Computed values

* gamma-TiCu [P4/nmm]: PBE unit-cell edge length a 3.123 Å, unit-cell edge length c 5.907 Å, crystal density 6.421 g/cm^3, nearest-neighbor distance averaged over all atoms 2.603 Å, minimum nearest-neighbour distance 2.568 Å [measured: a = 3.11 Å (TiCu type (B11), Ti-rich side); TiCu (amorphous): density = 6.25 g/cm³]